Calculations on an O atom (bonded to 1 In and 3 Zn at 1.89 to 2.40 Å) in low-density amorphous InGaZnO₄ (5.24 g/cm³) (melt-quench model no. 3, without defects) with DFT (r2SCAN) (remark: such values missed their lab check; a learned potential made the glass) yield a quadrupole coupling C_Q of ¹⁷O of 2.80 MHz and a field-gradient asymmetry η of 0.19.